| Crystal | System | Theory | Remark | Intensity-weighted band center in the harmonic approximation [cm-1] |
|---|---|---|---|---|
| Si(001)-(2×1) surface terminated with hydrogen except at the reaction site | band of the antisymmetric deformation of GeH3 bonded to Ge (4 modes per cell) at the reacting site after the step Ge2H6(g) → GeH3* + GeH3* (at neighbouring atoms of two dimers in one row (bare Ge and bare Ge)), A_cell = 2.4 nm² | PBEsol | the product may have lower forms | 837 |